Calculated properties

| Crystal | Symmetry | Method | Remark | ΔH_mix relative to LiS (I4/mmm) and NaS (I4/mmm) [meV/atom] |
|---|---|---|---|---|
| tetragonal LiNaS2 | I-4m2, tetragonal | HSE06 hybrid DFT | doubtful: it includes the strain energy of another functional's geometry | 56.43 |
| NaLi3S4 | C222 | r2SCAN meta-GGA | doubtful: the cell and its end members may not have kept one structure | 16.77 |